Hf5STaTe2 in Amm2 by DFT (PBE) => density 12.41 g/cm³, energy above competing phases 224 meV/atom, cohesive energy 5.79 eV/atom, states at Fermi level 0.70 per eV per atom
nickel ruthenium fluoride NiRuF7 in Imma by r²SCAN+U => density 3.76 g/cm³, energy above competing phases 2 meV/atom
lithium fluoride (LiF) in P-6m2 by r2SCAN meta-GGA => density 2.70 g/cm³, energy above competing phases 31 meV/atom, cohesive energy 4.37 eV/atom [observed: LiF (Fm-3m): cohesive energy = 849 kJ/mol (298 K, enthalpy of atomization at 25 C); LiF (cubic, Fm-3m): density = 2.635 g/cm³ (293 K)]
potassium iron tin oxide K2Fe2Sn3O10 in R3 by r²SCAN+U => density 5.12 g/cm³, energy above competing phases 99 meV/atom
rubidium ruthenium oxide RbRuO3 in Fd-3m by r2SCAN meta-GGA => density 5.47 g/cm³, energy above competing phases 70 meV/atom, cohesive energy 4.43 eV/atom
manganese nickel antimonide MnNiSb in P63mc by r2SCAN meta-GGA => density 7.69 g/cm³, cohesive energy 3.70 eV/atom, states at Fermi level 0.357 per eV per atom [observed: MnNiSb (C1_b half-Heusler, F-43m): density = 7530 kg/m³]
arsenopyrite-type RuSbTe by r2SCAN meta-GGA => density 8.69 g/cm³, cohesive energy 4.06 eV/atom [observed: density = 8.87 g/cm³ (arsenopyrite type, 298 K, X-ray density)]
Cu2UCl6 in P-62m by r²SCAN+rVV10 => density 4.96 g/cm³, energy above competing phases 97 meV/atom, cohesive energy 3.87 eV/atom
barium lead bromide BaPbBr4 in C2/c by r²SCAN+rVV10 => density 5.04 g/cm³, energy above competing phases 36 meV/atom, cohesive energy 3.65 eV/atom
sodium zinc hydride Na2ZnH4 in I-42d by DFT (PBE) => density 1.88 g/cm³, energy above competing phases 10 meV/atom, cohesive energy 1.91 eV/atom
manganese orthotitanate (Mn2TiO4) in R3m by r²SCAN+U => density 4.49 g/cm³ [observed: Mn2TiO4 (β, cubic spinel, Fd-3m): density = 4.49 g/cm³ (X-ray density)]
sodium orthothiosilicate (Na4SiS4) in P-421c by DFT (PBE) => density 2.00 g/cm³, cohesive energy 3.43 eV/atom
SrLaCu2O6 in P4/mmm by r2SCAN meta-GGA => density 6.63 g/cm³, cohesive energy 4.98 eV/atom, states at Fermi level 0.218 per eV per atom
tsumoite (bismuth monotelluride) by r2SCAN meta-GGA => density 7.70 g/cm³, energy above competing phases 3 meV/atom, cohesive energy 2.50 eV/atom, states at Fermi level 0.02 per eV per atom [observed: density = 8.23 g/cm³ (tsumoite, calculated from X-ray cell)]
Mn-Al compound Mn9Al in C2221 by r2SCAN meta-GGA => density 6.23 g/cm³, energy above competing phases 9 meV/atom, cohesive energy 3.32 eV/atom, states at Fermi level 0.55 per eV per atom
LiBa2AlSi2 in Pmm2 by r2SCAN meta-GGA => density 3.56 g/cm³, cohesive energy 3.50 eV/atom, states at Fermi level 0.309 per eV per atom